Relaxed structures from a DFT study of Pd on Al's site in GaAl3P4 (P-43m)

They can include metastable forms and reference structures, such as a clean host or a free molecule. Learned potentials proposed many of the starting structures, and made any amorphous part.

A periodic cell (Al35Ga12P48Pd, charge -2, atomic moments summing to 0.6 μB), relaxed in r2SCAN:
96
Lattice="5.4726 10.9453 5.4726 5.4726 5.4726 -10.9453 -5.4726 10.9453 -5.4726" pbc="T T T"
Al 0.003 13.715 -13.683
Al 2.699 21.819 -13.645
P 4.087 12.323 -12.32
P 1.363 15.085 -12.318
P 4.099 17.78 -12.314
P 4.09 23.256 -12.325
Al 2.734 8.231 -10.956
Ga 0.011 10.95 -10.952
Al 2.717 13.688 -10.964
Ga -0.055 16.467 -10.973
Ga 5.409 10.884 -10.928
Al -2.732 13.685 -10.943
Al 2.741 19.167 -10.935
Ga 5.467 21.897 -10.945
P 4.08 9.512 -9.603
P 1.382 12.312 -9.579
P 6.83 12.269 -9.575
P -1.373 15.043 -9.568
P 4.105 15.031 -9.579
P 1.373 17.776 -9.574
P 6.841 17.774 -9.571
P 4.121 20.522 -9.562
P 6.839 23.268 -9.574
Al 2.767 10.881 -8.256
Al 2.773 5.523 -8.165
Al 0.016 8.199 -8.213
Pd 5.473 8.203 -8.213
Al 5.472 13.644 -8.211
Al 0.007 13.668 -8.234
Al 2.73 16.401 -8.218
Al 0.001 19.142 -8.218
Al 5.473 19.155 -8.212
Al 2.743 21.893 -8.212
Al 8.203 21.892 -8.208
P -1.341 12.307 -6.874
P 4.103 17.773 -6.853
P 6.824 20.519 -6.866
P 4.108 23.269 -6.851
P 4.081 6.904 -6.815
P 6.861 9.496 -6.819
P 1.371 9.568 -6.843
P 4.109 12.271 -6.849
P 1.376 15.024 -6.846
P 6.838 15.033 -6.844
P 9.569 17.778 -6.847
P 1.37 20.517 -6.844
Ga 0.006 5.474 -5.464
Al -2.734 8.212 -5.475
Al 2.723 8.176 -5.462
Ga 0 10.932 -5.485
Ga 5.526 10.881 -5.499
Al -2.726 13.646 -5.49
Al 2.749 13.643 -5.484
Al 8.229 13.693 -5.456
Ga 0.002 16.397 -5.473
Ga 5.479 16.412 -5.466
Al 2.744 19.145 -5.481
Ga -5.416 10.999 -5.448
P 1.35 6.836 -4.067
P -1.368 9.574 -4.107
P 4.104 9.565 -4.103
P 1.373 12.3 -4.098
P 6.849 12.32 -4.101
P -4.069 12.371 -4.127
P -1.367 15.037 -4.11
P 4.103 15.029 -4.107
P 9.585 15.086 -4.103
P 1.372 17.781 -4.109
P 6.849 17.78 -4.109
P 4.112 20.512 -4.114
Al -2.767 10.988 -2.782
Al 2.722 5.449 -2.729
Al -0.025 8.2 -2.733
Al 2.739 10.917 -2.737
Al -0.01 13.667 -2.739
Al 5.486 13.676 -2.73
Al 2.737 16.405 -2.741
Al 0.006 19.143 -2.728
Al 2.748 21.882 -2.743
P 1.363 4.092 -1.366
P 4.104 6.83 -1.373
P 1.365 9.555 -1.364
P 4.092 12.313 -1.374
P 1.365 15.042 -1.372
P 6.842 15.051 -1.367
P 4.1 17.782 -1.377
P 1.376 20.518 -1.383
Al 2.721 8.17 0.01
Ga -0.006 10.938 -0.006
Ga 5.467 10.938 -0.001
Al 2.73 13.676 0.006
P 4.101 9.554 1.364
P 6.841 12.309 1.365
P 4.1 15.045 1.368
Al 2.744 10.93 2.742
Al 5.469 13.672 2.745

A periodic cell (Al35Ga12P48Pd, atomic moments summing to 1.8 μB), relaxed in r2SCAN:
96
Lattice="5.4726 10.9453 5.4726 5.4726 5.4726 -10.9453 -5.4726 10.9453 -5.4726" pbc="T T T"
Al 0.003 13.686 -13.681
Al 2.73 16.42 -13.684
P 1.366 15.056 -12.31
P 4.092 17.792 -12.319
P 4.096 23.258 -12.318
Al 2.726 19.158 -10.952
Al 2.748 8.212 -10.937
Ga 0.003 10.945 -10.945
Al -2.733 13.678 -10.947
Al 2.735 13.684 -10.944
Ga -0.007 16.423 -10.944
Ga 5.467 16.424 -10.948
P 4.12 9.575 -9.572
P 1.377 12.308 -9.57
P -1.374 15.045 -9.57
P 4.104 15.05 -9.577
P 1.37 17.789 -9.579
P 4.103 20.521 -9.579
P 6.841 23.258 -9.572
Al 2.742 5.471 -8.21
Al 0.005 8.208 -8.21
Pd 5.478 8.197 -8.204
Al 2.748 10.935 -8.201
Al 0.004 13.681 -8.206
Al 5.474 13.682 -8.209
Al 2.736 16.419 -8.211
Al 5.475 19.157 -8.209
Al 2.738 21.884 -8.209
P 4.094 6.837 -6.833
P 1.369 9.575 -6.841
P 6.832 9.587 -6.839
P -1.371 12.314 -6.844
P 4.104 12.317 -6.843
P 1.372 15.051 -6.84
P 6.842 15.052 -6.842
P 4.103 17.79 -6.846
P 1.37 20.519 -6.842
P 6.846 20.521 -6.84
P 4.106 23.26 -6.848
Ga -0.001 5.475 -5.474
Al -2.737 8.207 -5.469
Al 2.74 8.215 -5.472
Ga 0.005 10.949 -5.473
Ga 5.473 10.949 -5.471
Al -2.74 13.688 -5.472
Al 2.739 13.682 -5.471
Al 8.21 13.685 -5.473
Ga -0.002 16.419 -5.474
Ga 5.476 16.424 -5.472
Al 2.739 19.155 -5.471
P 1.37 6.841 -4.102
P -1.366 9.577 -4.11
P 4.107 9.579 -4.105
P -4.1 12.31 -4.116
P 1.373 12.318 -4.1
P 6.85 12.32 -4.098
P -1.368 15.048 -4.105
P 4.105 15.054 -4.106
P 9.581 15.053 -4.107
P 1.372 17.787 -4.104
P 6.852 17.789 -4.101
P 4.107 20.523 -4.102
Al 0.001 2.736 -2.735
Al 2.735 5.472 -2.733
Al 0.003 8.215 -2.735
Al 5.474 8.209 -2.739
Al 2.738 10.943 -2.737
Al -0.003 13.681 -2.735
Al 5.47 13.683 -2.737
Al 2.737 16.417 -2.735
Al -0.003 19.15 -2.741
Al 2.735 21.889 -2.738
P 1.366 4.106 -1.367
P -1.372 6.845 -1.373
P 4.102 6.847 -1.372
P 1.37 9.582 -1.366
P 4.101 12.317 -1.37
P 1.368 15.049 -1.371
P 6.841 15.046 -1.367
P 4.102 17.792 -1.372
P 1.37 20.515 -1.374
Ga 0.002 0.003 -0.003
Ga 0.002 5.474 0.002
Al 2.734 8.208 0.001
Ga 5.473 10.945 -0.002
Al 2.735 13.682 0.001
Ga -0.002 16.417 -0.002
P 1.37 6.843 1.371
P 4.102 9.577 1.367
P 1.37 12.315 1.37
P 6.842 12.317 1.369
P 4.106 15.047 1.367
Al 2.729 5.463 2.73
Al 2.738 10.946 2.737
Al 2.738 16.412 2.736
P 4.102 12.318 4.103

A periodic cell (Al35Ga12P48Pd, charge +2, atomic moments summing to 0.6 μB), relaxed in r2SCAN:
96
Lattice="5.4726 10.9453 5.4726 5.4726 5.4726 -10.9453 -5.4726 10.9453 -5.4726" pbc="T T T"
P 1.367 17.815 -15.018
Al 0 13.68 -13.681
Al 2.752 16.423 -13.64
P 1.374 15.042 -12.31
P 4.088 23.245 -12.312
Ga -0.005 10.95 -10.943
Al 2.748 13.686 -10.932
Ga 0.04 16.433 -10.945
Al 2.772 19.119 -10.919
P 4.096 9.556 -9.579
P 1.372 12.311 -9.572
P 6.843 12.318 -9.571
P -1.372 15.063 -9.591
P 4.112 15.052 -9.57
P 1.378 17.786 -9.558
P 4.109 20.528 -9.571
P 6.838 23.259 -9.571
Pd 5.467 8.224 -8.213
Al 2.722 10.955 -8.18
Al 0.002 13.704 -8.205
Al 5.479 13.691 -8.206
Al 2.749 16.413 -8.194
Al 0.009 19.157 -8.199
Al 5.476 19.155 -8.208
Al 2.732 21.882 -8.208
P 4.126 6.868 -6.848
P 6.849 9.516 -6.84
P 1.346 9.586 -6.841
P -1.386 12.321 -6.838
P 4.109 12.318 -6.847
P 1.372 15.05 -6.836
P 6.842 15.06 -6.843
P 4.103 17.798 -6.841
P 1.366 20.525 -6.837
P 6.837 20.539 -6.848
P 4.103 23.26 -6.85
Al -2.749 8.215 -5.461
Al 2.726 8.265 -5.469
Ga 5.441 10.938 -5.479
Ga -0.009 10.969 -5.462
Al -2.725 13.738 -5.479
Al 2.736 13.686 -5.467
Al 8.198 13.681 -5.488
Ga 0.015 16.438 -5.473
Ga 5.462 16.419 -5.481
Ga 10.897 16.442 -5.468
Al 8.178 19.145 -5.495
Al 2.735 19.163 -5.47
P 1.374 6.847 -4.118
P -1.374 9.587 -4.107
P 4.109 9.579 -4.092
P 1.376 12.316 -4.101
P 6.849 12.3 -4.122
P 9.572 15.047 -4.106
P -1.343 15.051 -4.104
P 4.102 15.056 -4.105
P 1.372 17.803 -4.093
P 6.823 17.804 -4.11
P 4.092 20.538 -4.099
Al 5.474 13.686 -2.757
Al -2.732 16.407 -2.773
Al 8.2 16.435 -2.783
Al -2.73 5.472 -2.742
Al 2.752 5.495 -2.746
Al 0.011 8.231 -2.731
Al 2.744 10.961 -2.727
Al 0.019 13.684 -2.729
Al 2.734 16.425 -2.734
Al -0.014 19.159 -2.732
Al 5.452 19.165 -2.739
Al 2.718 21.904 -2.739
P 1.37 4.116 -1.383
P -1.365 6.839 -1.366
P 4.107 6.848 -1.367
P 1.383 9.581 -1.365
P -1.341 12.312 -1.361
P 4.115 12.331 -1.369
P 1.377 15.055 -1.367
P 6.853 15.067 -1.379
P 4.094 17.803 -1.368
P 1.357 20.543 -1.347
Ga 0.033 5.488 -0.013
Al 2.748 8.215 0.001
Ga 0.02 10.94 0.016
Ga 5.475 10.954 -0.003
Al 2.742 13.689 0.001
Al 8.214 13.687 -0.015
Ga 0.002 16.413 -0.002
Ga 5.468 16.432 -0.012
P 4.109 9.582 1.369
P 1.378 12.323 1.372
P 6.841 12.331 1.361
P 4.114 15.06 1.361
Al 2.734 10.944 2.728
Al 5.473 13.691 2.723
P 4.096 12.333 4.092

A periodic cell (Al17Ga6P24Pd, charge +2, net moment 1 μB), relaxed in HSE06:
48
Lattice="-5.4726 -5.4726 5.4726 -5.4726 5.4726 5.4726 -5.4726 0 -10.9453" pbc="T T T"
P -6.928 1.436 -6.824
Al -8.165 -2.671 -5.52
Ga -10.922 -0.018 -5.453
Ga -5.416 0.042 -5.5
Al -8.273 2.807 -5.42
P -9.512 -4.043 -4.11
P -6.817 -1.336 -4.142
P -9.598 1.37 -4.096
P -12.326 -1.412 -4.022
Al -8.19 0.012 -2.8
Pd -10.958 -2.809 -2.737
Al -13.726 0.02 -2.672
Al -2.745 -0.009 -2.735
Al -5.478 2.732 -2.712
Al -10.957 2.752 -2.736
P -9.599 -1.418 -1.439
P -4.106 -1.378 -1.374
P -12.314 1.374 -1.374
P -6.871 1.354 -1.375
P -9.578 4.108 -1.381
Al -8.195 -2.799 -0.01
Ga -10.992 -0.017 -0.017
Ga -5.493 -0.016 -0.018
Ga -0.075 0.04 0.023
Al -8.216 2.733 -0.003
P -6.874 -1.373 1.343
P -9.573 1.334 1.339
P -9.58 -4.086 1.381
P -12.32 -1.357 1.388
P -1.388 -1.36 1.383
P -4.162 1.372 1.378
P -6.857 4.093 1.378
Al -5.489 -2.736 2.714
Al -8.22 -0.02 2.736
Al -2.775 0.016 2.691
Al -10.927 2.738 2.705
Al -13.659 0.011 2.787
Al -5.513 2.735 2.769
P -6.858 -4.082 4.097
P -9.569 -1.372 4.129
P -4.118 -1.356 4.095
P -6.866 1.331 4.137
P -12.275 1.374 4.096
P -4.15 4.135 4.141
Al -8.245 -2.794 5.485
Ga -10.947 -0.015 5.491
Al -8.222 2.734 5.48
P -9.573 1.36 6.849

A periodic cell (Al17Ga6P24Pd, charge +1), relaxed in HSE06 with forces of up to 0.13 eV/Å left:
48
Lattice="-5.4726 -5.4726 5.4726 -5.4726 5.4726 5.4726 -5.4726 0 -10.9453" pbc="T T T"
P -7.023 1.492 -6.823
Al -8.109 -2.682 -5.546
Ga -5.462 0.102 -5.547
Ga -10.98 -5.376 -5.395
Ga -10.959 -0.078 -5.395
Al -8.329 2.792 -5.394
P -6.79 -1.321 -4.159
P -9.411 -3.992 -4.119
P -9.63 1.352 -4.068
P -12.353 -1.46 -3.951
Al -8.18 0.002 -2.797
Pd -10.954 -2.921 -2.741
Al -13.735 0.008 -2.676
Al -2.743 -0.001 -2.737
Al -5.471 2.734 -2.733
Al -10.957 2.77 -2.736
P -9.564 -1.468 -1.514
P -4.105 -1.374 -1.375
P -12.284 1.355 -1.401
P -6.865 1.368 -1.386
P -9.578 4.145 -1.389
Ga -10.951 -0.076 -0.078
Al -8.193 -2.783 -0.032
Ga -5.503 -0.01 -0.017
Al -8.224 2.746 -0.016
P -6.879 -1.373 1.347
P -9.578 1.323 1.316
P -9.572 -4.087 1.361
P -12.311 -1.37 1.36
P -1.397 -1.328 1.395
P -4.174 1.371 1.379
P -6.854 4.094 1.377
Al -5.504 -2.734 2.734
Al -13.631 0.017 2.749
Al -8.223 -0.009 2.74
Al -2.808 0.023 2.73
Al -10.92 2.737 2.692
Al -5.515 2.735 2.786
P -6.866 -4.085 4.119
P -9.568 -1.379 4.127
P -4.127 -1.374 4.115
P -12.265 1.371 4.093
P -6.859 1.32 4.16
P -4.176 4.155 4.163
Al -8.245 -2.777 5.51
Ga -10.935 -0.007 5.49
Al -8.215 2.744 5.49
P -9.58 1.375 6.864

A periodic cell (Al17Ga6P24Pd, net moment 3 μB), relaxed in HSE06:
48
Lattice="-5.4726 -5.4726 5.4726 -5.4726 5.4726 5.4726 -5.4726 0 -10.9453" pbc="T T T"
P -6.85 1.355 -6.826
Al -8.217 -2.729 -5.473
Ga -5.468 -0.009 -5.471
Al -8.205 2.743 -5.471
P -9.577 -4.112 -4.113
P -6.851 -1.371 -4.099
P -9.577 1.37 -4.108
P -4.108 1.368 -4.101
Pd -10.951 -2.74 -2.732
Al -5.477 -2.737 -2.736
Al -13.677 0.006 -2.73
Al -8.214 0.005 -2.743
Al -2.738 0.001 -2.737
Al -10.947 2.733 -2.736
Al -5.475 2.736 -2.735
P -6.84 -4.104 -1.366
P -15.042 -1.37 -1.373
P -9.574 -1.362 -1.362
P -4.103 -1.372 -1.373
P -12.317 1.372 -1.363
P -6.843 1.368 -1.366
P -9.576 4.097 -1.368
Al -8.214 -2.744 0
Ga -10.95 -0.001 0
Ga -5.472 -0.006 -0.002
Al -8.209 2.735 0.002
P -12.317 -1.363 1.375
P -6.846 -1.369 1.368
P -9.575 1.37 1.372
P -4.107 1.369 1.367
P -6.843 4.102 1.372
Al -5.473 -2.737 2.734
Al -13.691 0.005 2.747
Al -8.21 -0.001 2.736
Al -2.731 0.003 2.726
Al -5.472 2.737 2.736
P -6.841 -4.104 4.101
P -9.574 -1.37 4.103
P -4.104 -1.365 4.098
P -6.845 1.37 4.1
Al -8.205 -2.744 5.473
Ga -10.947 -0.006 5.473
Ga -5.468 -0.001 5.47
Al -8.211 2.735 5.471
Ga -5.479 5.466 5.47
P -6.846 -1.36 6.833
P -9.577 1.368 6.838
P -6.843 4.098 6.84

A periodic cell (Al17Ga6P24Pd, charge -1, net moment 2 μB), relaxed in HSE06:
48
Lattice="-5.4726 -5.4726 5.4726 -5.4726 5.4726 5.4726 -5.4726 0 -10.9453" pbc="T T T"
P -6.844 -1.335 -9.561
Al -8.227 0.017 -8.172
P -6.936 1.405 -6.803
Al -8.169 -2.744 -5.501
Ga -5.509 0.044 -5.506
Ga -10.91 -5.43 -5.441
Ga -10.967 -0.047 -5.42
Al -8.251 2.731 -5.444
P -9.479 -4.075 -4.143
P -6.827 -1.368 -4.11
P -9.602 1.363 -4.078
P -12.323 -1.405 -4.04
Pd -10.947 -2.853 -2.742
Al -13.682 -0.012 -2.732
Al -8.215 -0.016 -2.741
Al -2.737 0.004 -2.736
Al -10.947 2.749 -2.737
P -9.575 -1.41 -1.43
P -4.101 -1.37 -1.363
P -12.291 1.364 -1.395
P -6.847 1.381 -1.385
P -9.577 4.136 -1.383
Ga -10.925 -0.047 -0.054
Al -8.218 -2.725 -0.031
Ga -5.488 0.007 -0.003
Al -8.225 2.747 -0.016
P -9.564 -4.105 1.353
P -12.299 -1.383 1.36
P -6.853 -1.371 1.37
P -9.582 1.361 1.352
P -4.117 1.366 1.372
P -6.846 4.103 1.364
Al -10.931 -2.74 2.721
Al -13.664 0.014 2.7
Al -8.211 0.012 2.737
Al -10.941 2.735 2.729
Al -5.48 2.734 2.743
Al -5.491 -2.737 2.753
P -6.857 -4.103 4.122
P -9.57 -1.373 4.102
P -4.119 -1.382 4.114
P -12.304 1.367 4.101
P -6.839 1.361 4.122
P -4.122 4.103 4.109
Al -8.203 -2.723 5.505
Ga -10.933 0.008 5.474
Al -8.196 2.748 5.49
P -9.577 1.384 6.859

A periodic cell (Al17Ga6P24Pd, charge -3), relaxed in HSE06:
48
Lattice="-5.4726 -5.4726 5.4726 -5.4726 5.4726 5.4726 -5.4726 0 -10.9453" pbc="T T T"
P -6.824 -1.34 -9.582
Al -8.171 0.021 -8.145
P -6.814 1.378 -6.862
P -9.569 -1.38 -6.827
Ga -5.562 0.006 -5.493
Al -8.167 2.672 -5.521
Al -8.233 -2.802 -5.444
P -9.587 -4.095 -4.103
P -12.285 -1.364 -4.113
P -6.872 -1.394 -4.068
P -9.574 1.374 -4.106
Pd -10.936 -2.734 -2.745
Al -5.493 -2.723 -2.715
Al -8.25 -0.015 -2.689
Al -2.73 0.029 -2.747
Al -10.936 2.732 -2.747
P -6.874 -4.095 -1.373
P -9.586 -1.363 -1.381
P -4.097 -1.348 -1.366
P -12.296 1.376 -1.389
P -6.818 1.405 -1.386
P -9.578 4.132 -1.382
Al -8.249 -2.664 -0.035
Ga -16.313 0.006 0
Ga -10.891 -0.014 -0.04
Ga -5.468 0.031 0.011
Al -8.217 2.759 -0.024
P -9.571 -4.11 1.338
P -12.302 -1.381 1.336
P -6.834 4.125 1.347
P -6.832 -1.361 1.387
P -9.578 1.418 1.388
P -4.057 1.379 1.353
Al -10.929 -2.719 2.691
Al -13.705 0.021 2.651
Al -8.201 0.04 2.729
Al -5.439 2.75 2.697
Al -5.471 -2.719 2.764
P -6.832 -4.111 4.113
P -9.571 -1.359 4.072
P -6.826 1.421 4.069
Ga -10.936 0.033 5.444
Al -8.15 -2.665 5.488
Ga -5.509 -0.014 5.49
Al -8.188 2.76 5.48
P -9.583 1.401 6.843
Al -8.149 -0.018 8.144
P -9.532 -1.394 9.523

A periodic cell (Al17Ga6P24Pd, charge -2, net moment 1 μB), relaxed in HSE06:
48
Lattice="-5.4726 -5.4726 5.4726 -5.4726 5.4726 5.4726 -5.4726 0 -10.9453" pbc="T T T"
P -6.819 -1.326 -9.577
Al -8.17 0.059 -8.175
P -9.539 -1.362 -6.848
P -6.85 1.435 -6.83
Al -8.176 -2.773 -5.494
Ga -5.524 0.047 -5.503
Al -8.221 2.699 -5.475
P -9.549 -4.037 -4.143
P -6.836 -1.373 -4.104
P -9.592 1.347 -4.09
Pd -10.937 -2.71 -2.747
Al -5.471 -2.721 -2.737
Al -8.239 -0.046 -2.709
Al -2.728 0.018 -2.747
Al -10.937 2.738 -2.748
P -6.843 -4.086 -1.369
P -4.095 -1.351 -1.367
P -12.279 1.346 -1.406
P -6.844 1.384 -1.391
P -9.579 4.146 -1.393
P -9.54 -1.415 -1.339
Al -8.193 -2.697 0.016
Ga -16.343 0.046 0.004
Ga -10.902 -0.05 -0.037
Ga -5.474 0.025 0.002
Al -8.218 2.764 -0.03
P -4.087 1.387 1.349
P -6.834 4.121 1.346
P -9.57 -4.098 1.36
P -12.332 -1.363 1.353
P -6.812 -1.354 1.399
P -9.576 1.396 1.357
Al -10.959 -2.721 2.698
Al -8.201 0.037 2.726
Al -13.702 0.061 2.676
Al -5.457 2.751 2.717
Al -5.442 -2.721 2.753
P -6.831 -4.099 4.091
P -9.588 -1.356 4.055
P -6.827 1.396 4.095
Al -8.206 -2.7 5.436
Ga -10.926 0.024 5.449
Ga -5.496 -0.049 5.488
Al -8.183 2.764 5.483
P -6.858 -1.42 6.791
P -9.556 1.384 6.843
Al -8.159 -0.048 8.158
P -9.562 -1.375 9.554

A periodic cell (Al17Ga6P24Pd, charge +3), relaxed in HSE06:
48
Lattice="-5.4726 -5.4726 5.4726 -5.4726 5.4726 5.4726 -5.4726 0 -10.9453" pbc="T T T"
P -6.828 1.381 -6.835
P -9.591 4.122 -6.808
Al -8.197 -2.66 -5.485
Ga -10.874 0.028 -5.497
Ga -5.369 -0.009 -5.449
Al -8.218 2.812 -5.437
P -9.614 -4.065 -4.068
P -12.278 -1.391 -4.076
P -6.824 -1.353 -4.114
P -9.56 1.379 -4.107
P -12.323 4.08 -4.093
Al -8.177 0.024 -2.792
Pd -10.955 -2.731 -2.709
Al -13.702 0.02 -2.661
Al -2.734 -0.016 -2.729
Al -10.945 2.74 -2.727
Al -5.478 2.731 -2.688
P -9.603 -1.388 -1.377
P -4.093 -1.379 -1.367
P -6.86 1.344 -1.352
P -9.566 4.076 -1.359
P -12.328 1.385 -1.343
Al -8.18 -2.811 0.022
Ga -11.014 0.027 0.04
Ga -5.472 -0.025 -0.009
Ga -0.1 -0.006 -0.006
Al -8.194 2.721 0.021
P -9.577 -4.084 1.406
P -6.854 -1.374 1.352
P -12.324 -1.347 1.414
P -9.555 1.337 1.368
P -4.139 1.373 1.381
P -6.843 4.092 1.388
Al -5.462 -2.746 2.705
Al -8.205 -0.032 2.745
Al -2.743 0.004 2.664
Al -10.918 2.731 2.729
Al -13.68 0.009 2.829
Al -5.497 2.732 2.764
P -6.838 -4.084 4.088
P -9.56 -1.371 4.135
P -4.097 -1.354 4.087
P -6.857 1.338 4.126
P -12.275 1.372 4.108
Al -8.232 -2.807 5.468
Ga -10.943 -0.026 5.497
Al -8.22 2.719 5.474
P -9.553 1.339 6.843

A periodic cell (Al17Ga6P24Pd, charge -1), relaxed in HSE06:
48
Lattice="-5.4726 -5.4726 5.4726 -5.4726 5.4726 5.4726 -5.4726 0 -10.9453" pbc="T T T"
P -6.827 -1.31 -9.558
Al -8.172 0.104 -8.183
P -9.518 -1.345 -6.857
P -6.909 1.532 -6.769
Al -8.11 -2.74 -5.554
Ga -5.509 0.092 -5.5
Ga -10.91 -5.381 -5.448
Al -8.309 2.735 -5.391
P -9.51 -3.943 -4.176
P -6.815 -1.36 -4.124
P -9.627 1.3 -4.052
P -4.103 1.37 -4.077
Al -13.64 -0.102 -2.767
Al -5.53 2.733 -2.762
Pd -10.947 -2.768 -2.736
Al -8.254 -0.105 -2.708
Al -2.737 -0.013 -2.736
Al -10.947 2.743 -2.737
P -6.825 -4.093 -1.353
P -4.099 -1.376 -1.353
P -12.265 1.301 -1.421
P -6.887 1.348 -1.391
P -9.593 4.162 -1.388
P -9.528 -1.534 -1.305
Ga -10.915 -0.1 -0.033
Ga -5.495 0.004 0
Al -8.238 2.752 -0.028
Al -8.146 -2.748 0.08
P -9.585 1.359 1.346
P -6.799 -1.366 1.426
P -12.374 -1.343 1.385
P -4.123 1.379 1.353
P -6.848 4.096 1.355
Al -8.211 0.017 2.737
Al -13.72 0.104 2.71
Al -10.937 2.739 2.73
Al -5.484 2.737 2.745
Al -5.421 -2.738 2.762
P -9.623 -1.367 4.047
P -6.846 -4.101 4.079
P -6.836 1.357 4.128
P -4.132 4.112 4.123
Al -8.275 -2.747 5.394
Ga -5.503 -0.102 5.504
Ga -10.927 0.004 5.472
Al -8.184 2.751 5.502
P -6.895 -1.532 6.78
P -9.536 1.35 6.864

A periodic cell (Al17Ga6P24Pd, charge +1, net moment 2 μB), relaxed in HSE06:
48
Lattice="-5.4726 -5.4726 5.4726 -5.4726 5.4726 5.4726 -5.4726 0 -10.9453" pbc="T T T"
P -6.841 -1.356 -9.57
P -9.545 -1.347 -6.862
P -6.87 1.453 -6.807
Al -8.159 -2.696 -5.52
Ga -10.926 -0.033 -5.473
Ga -5.438 0.038 -5.482
Al -8.261 2.781 -5.424
P -9.552 -4.024 -4.137
P -6.82 -1.353 -4.124
P -9.592 1.347 -4.09
P -4.105 1.375 -4.078
Al -8.219 -0.034 -2.76
Pd -10.948 -2.738 -2.735
Al -13.677 -0.029 -2.714
Al -2.735 -0.016 -2.737
Al -10.947 2.743 -2.737
Al -5.501 2.732 -2.73
P -4.099 -1.378 -1.366
P -12.3 1.35 -1.382
P -6.873 1.345 -1.379
P -9.579 4.115 -1.376
P -9.562 -1.446 -1.335
Al -8.168 -2.781 0.044
Ga -10.967 -0.029 0.002
Ga -5.484 -0.011 -0.01
Al -8.214 2.733 -0.008
P -6.833 -1.37 1.381
P -12.346 -1.347 1.394
P -9.574 1.349 1.352
P -4.13 1.373 1.363
P -6.845 4.093 1.366
Al -5.448 -2.737 2.728
Al -8.211 -0.008 2.736
Al -2.722 0.049 2.704
Al -10.93 2.734 2.726
Al -5.491 2.732 2.748
Al -13.697 0.047 2.766
P -6.841 -4.094 4.079
P -9.589 -1.372 4.091
P -6.847 1.345 4.123
P -12.292 1.374 4.108
P -4.128 4.118 4.121
Al -8.252 -2.781 5.428
Ga -5.507 -5.436 5.477
Ga -10.936 -0.009 5.48
Al -8.206 2.733 5.481
P -6.868 -1.445 6.816
P -9.55 1.348 6.851

A periodic cell (Al17Ga6P24Pd, net moment 1 μB), relaxed in HSE06 with forces of up to 0.10 eV/Å left:
48
Lattice="-5.4726 -5.4726 5.4726 -5.4726 5.4726 5.4726 -5.4726 0 -10.9453" pbc="T T T"
P -6.836 -1.309 -9.56
Al -8.21 0.077 -8.199
P -9.556 -1.348 -6.86
P -6.975 1.506 -6.741
Al -8.098 -2.7 -5.58
Ga -10.935 -5.387 -5.45
Ga -5.486 0.088 -5.499
Ga -10.955 -0.079 -5.426
Al -8.321 2.777 -5.364
P -9.445 -3.973 -4.206
P -12.3 -1.502 -4.051
P -6.81 -1.349 -4.134
P -9.628 1.332 -4.054
Pd -10.945 -2.974 -2.738
Al -13.66 -0.058 -2.726
Al -8.234 -0.061 -2.748
Al -2.736 -0.007 -2.737
Al -5.495 2.734 -2.736
Al -10.947 2.765 -2.738
P -9.596 -1.503 -1.417
P -4.098 -1.376 -1.364
P -12.262 1.332 -1.419
P -6.881 1.352 -1.389
P -9.587 4.162 -1.385
Al -8.192 -2.757 0.008
Ga -10.936 -0.078 -0.046
Ga -5.493 -0.001 -0.011
Al -8.23 2.751 -0.024
P -9.579 1.343 1.333
P -9.571 -4.092 1.385
P -6.842 -1.371 1.374
P -12.336 -1.346 1.392
P -4.137 1.379 1.362
P -6.847 4.094 1.364
Al -5.456 -2.736 2.735
Al -8.211 0.003 2.737
Al -13.684 0.076 2.727
Al -10.928 2.736 2.714
Al -5.492 2.734 2.76
P -6.85 -4.09 4.09
P -9.582 -1.373 4.099
P -6.841 1.341 4.141
P -12.285 1.38 4.109
P -4.138 4.123 4.132
Al -8.229 -2.755 5.466
Ga -10.929 0.001 5.482
Al -8.191 2.75 5.497
P -9.543 1.354 6.862

A periodic cell (Al17Ga6P24Pd, charge +2, net moment 1 μB), relaxed in DD-RSH-CAM:
48
Lattice="-5.4726 -5.4726 5.4726 -5.4726 5.4726 5.4726 -5.4726 0 -10.9453" pbc="T T T"
P -6.936 1.442 -6.829
Al -8.164 -2.669 -5.521
Ga -10.923 -0.021 -5.45
Ga -5.417 0.045 -5.503
Al -8.274 2.809 -5.419
P -9.504 -4.036 -4.105
P -6.818 -1.337 -4.142
P -9.596 1.373 -4.094
P -12.332 -1.417 -4.017
Al -8.19 0.013 -2.803
Pd -10.958 -2.807 -2.736
Al -13.725 0.02 -2.67
Al -2.745 -0.01 -2.735
Al -5.478 2.731 -2.712
Al -10.957 2.753 -2.736
P -9.592 -1.422 -1.444
P -4.104 -1.382 -1.376
P -12.316 1.378 -1.376
P -6.874 1.356 -1.378
P -9.575 4.105 -1.382
Al -8.196 -2.8 -0.01
Ga -10.991 -0.02 -0.019
Ga -5.493 -0.016 -0.018
Ga -0.073 0.044 0.027
Al -8.216 2.733 -0.003
P -6.877 -1.376 1.345
P -9.571 1.335 1.341
P -9.577 -4.084 1.385
P -12.323 -1.359 1.393
P -1.391 -1.363 1.385
P -4.16 1.375 1.38
P -6.859 4.089 1.381
Al -5.489 -2.737 2.714
Al -8.22 -0.02 2.736
Al -2.774 0.016 2.689
Al -10.927 2.738 2.704
Al -13.66 0.012 2.788
Al -5.513 2.735 2.771
P -6.861 -4.08 4.094
P -9.566 -1.375 4.126
P -4.115 -1.358 4.091
P -6.869 1.332 4.135
P -12.277 1.377 4.093
P -4.149 4.134 4.141
Al -8.244 -2.795 5.485
Ga -10.947 -0.015 5.491
Al -8.221 2.733 5.48
P -9.57 1.362 6.852
